Computed values

[PBEsol on r²SCAN geometries] MoN (molybdenum mononitride) (Pnma), osmium impurity atoms dissolved, chemical potentials bounded by the elemental phases or spontaneous vacancy formation, competing compounds not considered (remark: the same calculation in r2SCAN missed its lab check; the perfect host can distort, which makes this less sure; this route is in doubt): equilibrium activation energy of diffusion by Mo vacancies, from its most stable site (Mo-rich) = 4.00 eV, equilibrium activation energy of diffusion by Mo vacancies, from its most stable site (N-rich) = 2.93 eV
[PBEsol on r²SCAN geometries] MoC (molybdenum monocarbide) (P-6m2), hafnium impurity atoms dissolved, chemical potentials bounded by the elemental phases or spontaneous vacancy formation, competing compounds not considered (remark: the same calculation in r2SCAN missed its lab check): equilibrium activation energy of diffusion by Mo vacancies, from its most stable site (Mo-rich) = 9.02 eV, equilibrium activation energy of diffusion by Mo vacancies, from its most stable site (C-rich) = 8.57 eV